DFT results

r2SCAN+rVV10 predicts that AlN(10-10), with one NH2 on each top Al and one H on each top N, after adsorbing 6.5 HF per nm² (0.93 nm² cell) has a shift of the vacuum level from the unmodified surface (against the potential deep in the slab) of -0.03 eV.
RPBE//r2SCAN+rVV10 gives originally adsorbate-free Si(100) with buckled dimer rows in p(2×2) order, with 1.7 Br nm⁻² added by adsorption (1.18 nm² cell) (remark: r2SCAN+rVV10 missed its lab check on level shifts) a shift of the vacuum level from the unmodified surface (against the potential deep in the slab) of 0.20 eV.
rev-vdW-DF2//r2SCAN+rVV10 gives initially bare anatase TiO2(101), after replacing 1.7 O per nm² by S (1.16 nm² cell) a shift of the vacuum level from the unmodified surface (against the potential deep in the slab) of 0.28 eV.
HSE06//r2SCAN+rVV10 gives 4H-SiC(0001), with one H on each top Si atom, after replacing 3.1 H per nm² by F (0.98 nm² cell) (remark: on the hexagonally stacked one of this polytype's two terraces; r2SCAN+rVV10 missed its lab check on level shifts) a shift of the vacuum level from the unmodified surface (against the potential deep in the slab) of 0.60 eV.
RPBE//r2SCAN+rVV10 predicts that a-Si3N4 with mixed NH2/NH termination (restructured, HF uptake of 3.4 molecules nm⁻²) (1.16 nm² cell) (remark: a rebuilt layer, which a real surface needn't reach; one patch of a glass that a learned potential made) has a shift of the vacuum level from the unmodified surface (against the potential deep in the slab) of 0.24 eV.
HSE06//r2SCAN+rVV10 predicts that the pristine monoclinic HfO2(-111) slab after adding 1.5 HBr per nm² as adsorbate (1.31 nm² cell) has a shift of the vacuum level from the unmodified surface (against the potential deep in the slab) of 0.19 eV.
RPBE//r2SCAN+rVV10 gives hydroxylated α-Al2O3(0001) (15.3 nm⁻² bridging OH) with 5.1 nm⁻² of the OH exchanged for Cl (1.37 nm² cell) (remark: a rebuilt layer, which a real surface needn't reach) a shift of the vacuum level from the unmodified surface (against the potential deep in the slab) of 2.58 eV.
HSE06//r2SCAN+rVV10 predicts that HF-modified hydroxylated α-cristobalite SiO2(101), starting from 4.9 single silanols per nm² and adsorbing 4.9 HF per nm² (1.63 nm² cell) has a shift of the vacuum level from the unmodified surface (against the potential deep in the slab) of 1.03 eV.
r2SCAN+rVV10 gives GaN(10-10) slab, initially bare, with F surface coverage of 6.1 atoms per square nanometre (0.99 nm² cell) (remark: a rebuilt layer, which a real surface needn't reach) a shift of the vacuum level from the unmodified surface (against the potential deep in the slab) of 1.76 eV.
r2SCAN+rVV10 gives (100)-(2×1) Si0.5Ge0.5 with a single H on each dimer atom, having adsorbed 2.4 HCl per nm² (1.23 nm² cell) (remark: a rebuilt layer, which a real surface needn't reach; one random arrangement of the alloy; this method missed its lab check on level shifts) a shift of the vacuum level from the unmodified surface (against the potential deep in the slab) of 0.31 eV.
r2SCAN+rVV10 predicts that initially bare Ge(100), with buckled dimers (p(2×2)), after adsorbing 4.7 H per nm² (1.28 nm² cell) (remark: this method missed its lab check on level shifts) has a shift of the vacuum level from the unmodified surface (against the potential deep in the slab) of -0.14 eV.
rev-vdW-DF2//r2SCAN+rVV10 predicts that the restructured bare (010) surface of β-Ga2O3 following adsorption of 10.2 molecules of HBr per square nanometer (1.37 nm² cell) (remark: a rebuilt layer, which a real surface needn't reach) has a shift of the vacuum level from the unmodified surface (against the potential deep in the slab) of 0.12 eV.
rev-vdW-DF2//r2SCAN+rVV10 gives HF-covered MgO(100) (5.7 HF/nm², initially bare) (1.41 nm² cell) (remark: a rebuilt layer, which a real surface needn't reach) a shift of the vacuum level from the unmodified surface (against the potential deep in the slab) of -0.87 eV.
r2SCAN+rVV10 gives hydroxylated bixbyite In2O3 (111) surface, bridging OH density 3.4 nm⁻², following replacement of 3.4 OH nm⁻² by Br (1.78 nm² cell) a shift of the vacuum level from the unmodified surface (against the potential deep in the slab) of 1.60 eV.
RPBE//r2SCAN+rVV10 predicts that InP(110) slab, initially bare, with H surface coverage of 16.3 atoms per square nanometre (1.47 nm² cell) (remark: a rebuilt layer, which a real surface needn't reach; r2SCAN+rVV10 missed its lab check on level shifts) has a shift of the vacuum level from the unmodified surface (against the potential deep in the slab) of -1.06 eV.
HSE06//r2SCAN+rVV10 predicts that Cl-substituted rutile SnO2(110) (initially bare, 2.3 O/nm² replaced, 2 Cl per O) (1.29 nm² cell) (remark: sensitive to the slab's thickness) has a shift of the vacuum level from the unmodified surface (against the potential deep in the slab) of 0.34 eV.